Computed values

Task: estimate the DFT (LDA) result for rutile-phase TiO₂ containing 1 Mg in place of Ti and 1 vacant O site per 8 formula units (lowest arrangement found, (001) film at +2% biaxial strain, space group Cm, the ideal rutile cell's axes a ≤ b) (remark: not checked against measurements).
Answer: a-axis length 4.657 angstrom, b 4.657 angstrom, unit cell parameter c 2.915 angstrom, volume per formula unit 31.60 Å^3 and maximum deviation from 90° of the angles between lattice vectors 1.5 deg

Q: What does LAK on r2SCAN geometries give for a Ga atom (neighbours O at 1.81, 1.84, 1.90 and 2.30 Å; H at 1.69 Å; nearest metal Zn at 2.93 Å; 1.69 Å from the defect) at interstitial H (charge -1; as H on metal; nearest metals Ga at 1.7 Å, Ga at 1.7 Å, Ga at 2.8 Å, Ga at 3.1 Å and Zn at 3.3 Å) in amorphous In-Ga-Zn-O (In:Ga:Zn = 2:1:1) (remark: such values missed their lab check; a learned potential made the glass; usually not the lowest form at this charge; the sign means little, as η is near 1)?
A: The ⁷¹Ga quadrupole coupling C_Q (eQV_zz/h) is -18.4 MHz and the η (EFG) is 0.93.

Q: What does PBE0-D3(BJ) give for the gas-phase reaction Ta(nBu)Cl4 → TaCl4 + nBu?
A: The ΔH_diss(298 K) of the bond is 211.7 kJ mol⁻¹ and the reaction entropy at 298 K and 1 bar is 200 J/(mol K).

Task: estimate the hybrid DFT (HSE06) result for N substituting for O together with added F near the amorphous SiO₂/amorphous InGaZnO₄ interface (structural model 2) (6.4 Å into the amorphous InGaZnO4 from interface 1) (remark: one site in one model; a metastable level; the glass itself may hold the carrier; includes a wider rearrangement of the stack; an unsure charge correction; this method missed its lab check).
Answer: (+3/+2) charge transition level above the VBM of amorphous InGaZnO₄ 2.22 eV

Q: What does B3LYP-D4/C-PCM give for the intermediate in the aqueous cleavage of the Si-N bond of Si(OH)3-NHSi(CH3)3 (a cluster model of SiCN) by HF2⁻ (3 further explicit waters, etchant at 1 mol/L, associative path; at this point: adduct)?
A: The d(Si–N) for the bond to the leaving group is 1.972 angstrom, the interatomic distance between Si and F in the new bond is 1.721 angstrom and the ∠(new ligand–central atom–leaving group) is 177 deg.

Task: estimate the r2SCAN + spin-orbit coupling result for tetragonal Ni2 Si2 Y1 (I4/mmm, no. 139) (remark: not checked against measurements).
Answer: specific Sharvin conductance, (001) plane 0.780 ×10¹⁵ S/m², specific Sharvin conductance, (100) plane 0.667 ×10¹⁵ S/m², specific Sharvin conductance, (110) plane 0.639 ×10¹⁵ S/m², specific Sharvin conductance, (101) plane 0.710 ×10¹⁵ S/m², specific Sharvin conductance, (111) plane 0.667 ×10¹⁵ S/m² and orientation-averaged ballistic conductance per unit area 0.721 ×10¹⁵ S/m²

Task: estimate the PBEsol on HSE06 geometries result for In on Si's site next to a vacancy of Si in diamond cubic Si (Fd-3m) (charge -2, spin 1/2, about C2h symmetry, nucleus: Si with 4 Si at 2.36 to 2.38 Å, 3.94 Å from the atom with the most spin, mean of 4 alike).
Answer: integrated spin magnetization in the atom's Voronoi volume 0.008 electrons

Task: estimate the transition-state theory on optB88-vdW//r2SCAN+rVV10 result for bis(cyclopentadienyl)ruthenium adsorbed on a full inhibitor layer of acetic acid (bound by AcOH → C2H3O2* + ½ H2; 7.6 per nm²) on bare Ru(0001) (1.57 nm² cell) (remark: not checked against measurements; with estimated vibrations).
Answer: log10(k_des/s⁻¹) for molecular desorption at 150 °C 12.1 and log10(k_des/s⁻¹) for molecular desorption at 250 °C 12.9

Task: estimate the LAK on r2SCAN geometries result for an O atom (bonded to 3 Ga and 1 Zn; 3.00 Å from the defect) at an O vacancy holding two H (charge 0; as two H on metals; the missing O was bonded to 2 In and 1 Ga; nearest metals Ga at 1.9 Å, In at 2.0 Å, In at 2.5 Å, Zn at 3.1 Å and Ga at 3.4 Å) in melt-quenched amorphous InGaZnO₄ (quench rate 3 K/ps) (remark: such values missed their lab check; a learned potential made the glass).
Answer: ¹⁷O quadrupole coupling C_Q (eQV_zz/h) 2.87 MHz

Q: What does DFT (r2SCAN) give for an O atom (bonded to 3 Ga; 2.50 Å from the defect) at an O vacancy holding one H (charge -1; as H on metal; the missing O was bonded to 2 In and 1 Ga; nearest metals Ga at 1.5 Å, In at 2.0 Å, In at 2.4 Å, Ga at 3.0 Å and Ga at 3.4 Å) in amorphous In-Ga oxide (In:Ga = 1:2) (remark: such values missed their lab check; a learned potential made the glass; metals trap two of the electrons, and in HSE06 such forms are almost never as stable as charge +1)?
A: The ¹⁷O quadrupole coupling C_Q (eQV_zz/h) is 6.23 MHz and the η (EFG) is 0.08.

Task: estimate the DD-r2SCAN result for As on Si's site in β-Si3N4 (P63/m) (net spin 1 μB at charge 0 and 0 μB at charge -1, in a metastable form at charge -1) (remark: one charge is never the lowest (negative U)).
Answer: (0/-1) charge transition level above the VBM 4.09 eV and (0/-1) charge transition level below the CBM 2.86 eV

Task: estimate the rev-vdW-DF2 result for the reaction H2* → 2 H* on Mo(110) precovered with 1.8 CH2CHCH2 per nm² (1.12 nm² cell).
Answer: breaking H–H bond length in the transition state 1.10 angstrom, magnitude of the TS imaginary frequency with the slab atoms held fixed 862 cm⁻¹ and Q_ads^TS (Bader, net) -0.37 e